Calculated properties

Within r2SCAN+U, monoclinic chromium molybdate (Cr$_{2}$Mo$_{3}$O$_{12}$) (C2/c, #15) is found to have an E$_{form}$ of -2.06 eV per atom.
K6Ba6In5AlP12 (P2/c) was studied in r2SCAN+rVV10, where its E$_{form}$ equals -0.83 eV per atom.
Within DFT-r2SCAN, hexagonal Ti$_{3}$S$_{4}$ (P6$_{3}$/m, #176) is found to have an E$_{form}$ of -1.66 eV per atom.
tetragonal CsPd$_{2}$AlGe (P4/nmm, #129) was studied in r2SCAN+rVV10, where its E$_{form}$ equals -0.35 eV per atom.
Within DFT-r2SCAN, hexagonal Ti$_{24}$Ga$_{6}$Ge$_{6}$O (P-62m, #189) (spin polarization neglected) is found to have an E$_{form}$ of -0.61 eV per atom.
cubic TaNiIn (F-43m, #216) was studied in DFT-r2SCAN, where its E$_{form}$ equals -0.11 eV per atom.
monoclinic magnesium fluoride (MgF$_{2}$) (P2/m, #10) was studied in r2SCAN+rVV10, where its E$_{form}$ equals -3.78 eV per atom. Experimentally, MgF2 (sellaite, P42/mnm) has a formation enthalpy of -1102 kJ/mol (298 K).
monoclinic ZnBeAlPN$_{4}$ (P2$_{1}$/c, #14) was studied in DFT-r2SCAN, where its E$_{form}$ equals -1.03 eV per atom.